Computed values

Q: What does DD-r2SCAN give for Mn on Si's site in β-Si3N4 (space group P63/m) (in its lowest form at each charge) (remark: the supercell may bias an open shell's anisotropy; not checked against measurements)?
A: The lowest principal value of the force dipole tensor at defect charge q = 0 (positive when it dilates the crystal) is 3.2 eV, the intermediate eigenvalue of the elastic dipole tensor in charge state 0 (positive for lattice expansion) is 4.7 eV and the largest principal value of the elastic dipole tensor in charge state 0 (positive for lattice expansion) is 14.5 eV.

Task: estimate the HSE06 (relaxed in HSE06) result for the molecular O2 interstitial defect in a-In2O3 (site: beside a void, form at q = 0: triplet O2, metal bonds: none on either O) (remark: a learned potential made the glass; not checked against measurements, and a related check on crystals missed; one site in one model; includes a lasting rearrangement of the glass).
Answer: E_CBM - E(0/2−) -0.15 eV and E_CBM - E(−/2−) 0.10 eV

Q: What does hybrid DFT (HSE06) give for polar orthorhombic (Pca21) HfO2 with Sn on 12.5% of the cation sites (zero stress, single Hf28Sn4O64 SQS, single domain, axis 1 ∥ long axis, axis 3 ∥ P (fluorite reference)) (remark: not checked against measurements)?
A: The elastic constant C11 is 226 GPa, the elastic constant C22 is 394 GPa, the elastic constant C33 is 377 GPa, the elastic constant C23 is 112 GPa, the elastic constant C13 is 33 GPa and the elastic constant C12 is 87 GPa.

Task: estimate the ωB97M-V/SMD//B3LYP-D4 with 12 explicit outer waters plus a DLPNO-CCSD(T) correction found without them result for the reaction [Pt(OH)6]²⁻ + Cl⁻ + H⁺ ⇌ [PtCl(OH)5]²⁻ + H2O in aqueous solution (remark: not checked against measurements, and ωB97M-V/SMD's mean absolute error on binding constants is 1.8 log units).
Answer: log Keq at 25 °C 8.2

Task: estimate the B2GP-PLYP-D3(BJ)//ωB97X-D3(BJ) result for the ZrCl2(NCO) + Cl channel of gas-phase ZrCl3(NCO) dissociation (remark: not checked against measurements).
Answer: energy required to break the bond at T = 0 K 4.99 eV

Q: What does DFT (r2SCAN) give for a Sn_Ge-F_i pair in zinc-blende SiGe (space group F-43m) (ordered alloy, charge state +1) (remark: such values missed their lab check; one k-point can split like atoms by about 0.3 eV)?
A: The Ge 2p ΔBE (initial state, defective minus perfect crystal, 2-atom average at 4.3 Å from the defect center) is 0.27 eV.

Task: estimate the CCSD(T)//ωB97X-D3(BJ) result for the gas-phase EI fragmentation CF3CH2CF3 + e⁻ → [CF3CHCF3]⁺ (rearrangement ion) + H + 2e⁻ (parent molecule: 1,1,1,3,3,3-hexafluoropropane).
Answer: 0 K thermochemical limit for the reaction 13.91 eV

Q: What does r2SCAN+rVV10//rev-vdW-DF2 give for H2 on Mo(110) with 4.5 preadsorbed N(CH3)2 per nm² (surface cell area 1.12 nm²) (remark: the same calculation in rev-vdW-DF2 missed its lab check on clean surfaces; it may split as it lands)?
A: The adsorption energy ΔE_ads (exothermic negative) is -0.05 eV.

Task: estimate the HSE06 ΔSCF on r2SCAN+rVV10 geometries result for a C atom (in C5H13O2Si; bonded to 3 H and O; one of 2 alike) of the adsorbed product of the step O-H* + Si(nPr)(OMe)3 → O-Si(nPr)(OMe)2* + MeOH on a-SiO2 (4.1 OH/nm²) (areal coverage of 0.69 per square nanometer) (remark: not checked against measurements; one small patch, and a learned potential made the glass; the surface is metastable, as it has a lower form; the product may have lower forms).
Answer: core-level C 1s binding-energy shift (relative to C bonded to 3 H and O in gaseous Si(nPr)(OMe)3) 0.25 eV

Task: estimate the LAK on r2SCAN geometries result for an O atom (bonded to 4 In; 2.92 Å from the defect) at an O vacancy (charge 0; the missing O was bonded to 3 In; nearest metals In at 1.4 Å, In at 2.1 Å, In at 2.4 Å, In at 3.3 Å and In at 3.3 Å) in amorphous In-Zn oxide (In:Zn = 2:1) (remark: such values missed their lab check; a learned potential made the glass).
Answer: C_Q(¹⁷O) 1.93 MHz

Q: What does hybrid DFT (HSE06) give for an O vacancy in amorphous In-Ga-Zn oxide (In:Ga:Zn = 5:1:6) (mean over 3 sites with 1 In + 3 Zn around the O site) (remark: a learned potential made the glass; probably too shallow; leaves out levels buried in the valence band; some of its traps are shallow in r2SCAN, and may ionise in a larger cell)?
A: The filled Kohn-Sham defect level relative to the conduction band minimum, charge 0 is -1.20 eV.

Task: estimate the B3LYP-D4/C-PCM with no outer waters result for [Si(C2O4)(OH)3]⁻(aq) (trigonal bipyramidal, singlet, ligand bound by 2 carboxyl O; ligand, in any protonation state: oxalate).
Answer: largest harmonic wavenumber 3822 cm-1

Task: estimate the r2SCAN+rVV10 result for a free-standing (010) film of 6 cation layers cut from polar orthorhombic (Pca21) Hf0.5Zr0.5O2 (polar axis c, Hf and Zr in alternate planes, with 2 HF taken up on each face per 27 Å² cell) (remark: not checked against measurements).
Answer: effective coordination number in cation layer 1 from the surface, averaged over both faces 6.6, effective coordination number in cation layer 2 from the surface, averaged over both faces 6.8 and effective coordination number in cation layer 3 from the surface, averaged over both faces 6.8

Task: estimate the DFT (r2SCAN) result for Mg at the Cu(111)/TaN(0001) coincidence interface with Ta-terminated WC-type TaN (most energetically favourable site, 1 impurity atom per 0.66 nm², cell matching 4:3, misorientation 30°, strain on TaN -0.6%/-0.6%) (remark: an idealized interface, with no sites tried inside the TaN).
Answer: smallest Mg-Cu spacing around the Mg solute 2.54 angstrom, Mg solute charge from Bader analysis 1.59 e and Voronoi atomic volume of segregated Mg 12.2 Å³

Q: What does a collision-limit estimate on CCSD(T)//PBE0-D3(BJ) give for the gas-phase reaction [LiI]2 → 2 LiI (remark: not checked against measurements)?
A: The upper-bound log10 k(p→∞) at 200 °C, with k in s⁻¹ is -4.5, the upper-bound log10 k(p→∞) at 300 °C, with k in s⁻¹ is -0.9 and the upper-bound log10 k(p→∞) at 400 °C, with k in s⁻¹ is 1.6.

Task: estimate the PBE0-D3(BJ)//ωB97X-D3(BJ) result for the gas-phase dissociative ionization e⁻ + SnMe2Br → SnMe2⁺ + Br + 2 e⁻ (remark: not checked against measurements).
Answer: 0 K thermochemical limit for the reaction 10.13 eV

Task: estimate the DFT (r2SCAN) result for the point defect Cu_Ga in GaN (spin state with total moment 1 μB for defect charge -1 and 0 μB for defect charge -2) (remark: such barriers missed their lab check, and real ones can be far lower).
Answer: Eb,n (classical, CC diagram, q = -1 before capture) 0.07 eV, Marcus activation energy for electron capture by the defect in charge state -1 0.07 eV and Marcus barrier for hole capture in charge state -2 2.24 eV

Q: What does ωB97X-D3(BJ) give for gaseous MgEt(NH2)⁻ (doublet, anion of: amido(ethyl)magnesium)?
A: The zero-point energy correction is 2.352 eV.

Q: What does DFT (LDA) give for ZrO2:Sm (Pca2₁, 6.25% cation-site substitution, 1.56% of O sites vacant for charge balance) (stress-free, single Zr30Sm2O63 special quasirandom structure, collective polarization reversal through the Pbcm intermediate with oxygen crossing the cation planes) (remark: the same calculation in r2SCAN+rVV10 missed its lab check; real films switch at far lower fields)?
A: The intrinsic switching field from the maximum slope of the energy path, forward is 15.4 MV/cm and the ideal coercive field from the steepest point of the switching energy profile, backward is 14.7 MV/cm.

Q: What does CCSD(T)//ωB97X-D3(BJ) give for the gas-phase ion-pair formation e⁻ + HNEt2 → CH3CH2NHCH2CH2⁺ (rearranged) + H⁻ + e⁻ (parent molecule: diethylamine) (remark: not checked against measurements)?
A: The 0 K thermochemical limit for the reaction is 8.36 eV.

Q: What does harmonic transition-state theory on r2SCAN+rVV10//rev-vdW-DF2 give for the bond-breaking step that turns adsorbed C2H6 into adsorbed C2H5 plus hydrogen adatom on Al/Co-terminated CoAl(110) (remark: the same calculation in rev-vdW-DF2 missed its lab check on barriers; the slab's lower magnetic state isn't used)?
A: The log10 k_fwd (s⁻¹) at 200 °C is 7.3, the log10 k_fwd (s⁻¹) at 300 °C is 8.0, the log10 k_fwd (s⁻¹) at 400 °C is 8.6, the 300 °C reverse rate constant per site at unit coverages, log10(k/s⁻¹) is 4.1 and the log10 of the reactive sticking probability at 300 °C is -3.8.

Task: estimate the binary-encounter-Bethe (BEB) theory on Hartree-Fock orbitals with an ωB97M-V threshold result for gaseous SeF (name: selenium monofluoride) (remark: not checked against measurements).
Answer: maximum total EI cross section 4.61 Å² and E(σ_max) for electron-impact ionization 76 eV

Task: estimate the hybrid DFT (HSE06) result for a vanadium dopant on a Ga site in GaInZnO4 (space group R3m) (remark: less sure for a partly filled d or f shell; the host's gap may be too narrow; this method missed its lab check).
Answer: E(2+/+) - E_VBM 1.20 eV, E_CBM - E(2+/+) 1.83 eV, E(+/0) - E_VBM 2.34 eV and E_CBM - E(+/0) 0.70 eV

Task: estimate the DFT (PBEsol) result for Pca2₁ ZrO2 with Ce on 6.25% of cation sites, the dopants filling neighbouring cation planes one after another along b (zero external stress, Zr30Ce2O64 periodic cell, one domain, index 1 for the long axis and 3 for the polar axis, pointing along P relative to fluorite) (remark: not checked against measurements).
Answer: elastic constant C44 79 GPa, elastic constant C55 80 GPa and elastic constant C66 114 GPa